Computed values

When RbLi2NbS4 (space group I-42m) is calculated with r²SCAN, the density is 2.68 g cm⁻³, the E_hull (compound itself excluded from the hull) is 38 meV per atom and the E_coh is 4.13 eV per atom. We ran r²SCAN on Eu2HIF2 (space group P3m1) and found that its density is 6.71 g cm⁻³, its E_hull (compound itself excluded from the hull) is 49 meV per atom and its E_coh is 4.28 eV per atom. When Cs2YbMgF6 (space group #225) is calculated with GGA-PBE, the density is 5.48 g cm⁻³, the E_hull (compound itself excluded from the hull) is 9 meV per atom and the E_coh is 4.40 eV per atom. When CsSnIBr2 (space group #127) is calculated with r2SCAN+rVV10, the density is 4.46 g cm⁻³, the E_hull (compound itself excluded from the hull) is 6 meV per atom and the E_coh is 2.99 eV per atom. We ran r²SCAN on RhCuAl (space group #10) and found that its density is 8.38 g cm⁻³, its E_coh is 5.02 eV per atom and its DOS(EF) is 0.196 per eV per atom. When ThPdSn (space group #216) is calculated with r²SCAN, the density is 9.75 g cm⁻³, the E_hull (compound itself excluded from the hull) is -116 meV per atom and the E_coh is 5.39 eV per atom. When monoclinic InTaO4 is calculated with r²SCAN, the density is 8.23 g cm⁻³, the E_hull (compound itself excluded from the hull) is -58 meV per atom and the E_coh is 6.25 eV per atom. When LuNi2B2 (space group C2/c) is calculated with r²SCAN, the density is 9.02 g cm⁻³, the E_hull (compound itself excluded from the hull) is -4 meV per atom, the E_coh is 5.80 eV per atom and the DOS(EF) is 0.45 per eV per atom. When changchengite (BiIrS) is calculated with GGA-PBE, the density is 11.97 g cm⁻³, the E_hull (compound itself excluded from the hull) is -26 meV per atom and the E_coh is 4.55 eV per atom. As measured, it has a density of 12.41 g/cm³ (pyrite type, 298 K, ordered, X-ray density). We ran r2SCAN+U on BaMn5O6 (space group P31m) and found that its density is 4.77 g cm⁻³. We ran GGA-PBE on LiRh6Ga (space group #65) and found that its density is 10.46 g cm⁻³, its E_hull (compound itself excluded from the hull) is 50 meV per atom, its E_coh is 5.03 eV per atom and its DOS(EF) is 0.67 per eV per atom. When TaMoCl7 (space group #131) is calculated with r2SCAN+U, the density is 3.39 g cm⁻³ and the E_hull (compound itself excluded from the hull) is 90 meV per atom. We ran r²SCAN on Lu2CS (space group #194) and found that its density is 9.35 g cm⁻³, its E_hull (compound itself excluded from the hull) is 19 meV per atom and its E_coh is 6.34 eV per atom. When Mn5Ni3As4 (space group #6) is calculated with r²SCAN, the density is 7.28 g cm⁻³, the E_coh is 3.86 eV per atom and the DOS(EF) is 0.26 per eV per atom. We ran r2SCAN+U on CsFeO2 (space group #122) and found that its density is 4.94 g cm⁻³. We ran r2SCAN+rVV10 on Pb3Te2Se (space group #164) and found that its density is 8.18 g cm⁻³, its E_hull (compound itself excluded from the hull) is 7 meV per atom and its E_coh is 3.38 eV per atom. When YNiB2 (space group #63) is calculated with r²SCAN, the density is 6.06 g cm⁻³, the E_hull (compound itself excluded from the hull) is 100 meV per atom, the E_coh is 5.80 eV per atom and the DOS(EF) is 0.37 per eV per atom. When Hf2Ni (space group #140) is calculated with r²SCAN, the density is 12.98 g cm⁻³, the E_coh is 6.11 eV per atom and the DOS(EF) is 0.646 per eV per atom. When CrNiP (space group #189) is calculated with r²SCAN, the density is 6.57 g cm⁻³, the E_hull (compound itself excluded from the hull) is 19 meV per atom, the E_coh is 4.43 eV per atom and the DOS(EF) is 0.24 per eV per atom. We ran r²SCAN on TlSbTe2 (space group #166) and found that its density is 7.05 g cm⁻³, its E_hull (compound itself excluded from the hull) is -24 meV per atom and its E_coh is 2.54 eV per atom. In experiments on it, the density is 7.34 g/cm³ (X-ray density). When Ca2OI2 (space group R-3m) is calculated with r2SCAN+rVV10, the density is 4.36 g cm⁻³, the E_hull (compound itself excluded from the hull) is 288 meV per atom and the E_coh is 4.17 eV per atom. We ran r²SCAN on YNb2Si2 (space group #127) and found that its density is 6.22 g cm⁻³, its E_hull (compound itself excluded from the hull) is 188 meV per atom, its E_coh is 5.85 eV per atom and its DOS(EF) is 0.46 per eV per atom. We ran GGA-PBE on ScIrZn2 (space group #216) and found that its density is 9.63 g cm⁻³, its E_coh is 3.85 eV per atom and its DOS(EF) is 0.59 per eV per atom. When LaBTe3 (space group R32) is calculated with rev-vdW-DF2, the density is 4.88 g cm⁻³.